Pd2InTe3 (space group P-3m1) by hybrid DFT (HSE06) -> calculated band gap 0.0 eV